r2SCAN meta-GGA run on an extra Al atom in amorphous Ga2O3, Fermi level at mid-gap (remark: not checked against measurements; a learned potential made the glass) finished: ground-state charge state = 3 e
HSE06 on r²SCAN geometries run on single interstitial La atom in a-Ga2O3, E_F = E_g/2 above the VBM (remark: not checked against measurements; a learned potential made the glass) finished: ground-state charge state = 3 e
HSE06 on r²SCAN geometries run on an extra La atom in phosphosilicate glass with one P to eight Si, Fermi level at mid-gap (remark: not checked against measurements; the glass is a bond-switching model) finished: ground-state charge state = 1 e
HSE06 on r²SCAN geometries run on cubic silicon (Si) (Fd-3m), Ti interstitial at the Lomer dislocation, Burgers vector 1/2⟨110⟩, line along ⟨110⟩, glide plane (001), core structure: 5/7 ring, one defect per 15.4 Å of line (remark: not checked against measurements; the crystal between the cell's cores is strongly sheared) finished: most stable charge state at the dislocation core with the Fermi level at mid-gap = 1 e, lowest-formation-energy charge state in the bulk crystal, E_F at midgap = 1 e, (+2/+1) transition level above the bulk valence band maximum for the defect at the dislocation core = 0.37 eV, (+1/0) transition level above the bulk valence band maximum for the defect at the dislocation core = 0.60 eV, bulk defect level (+2/+1) above E_v = 0.14 eV, bulk defect level (+1/0) above E_v = 1.07 eV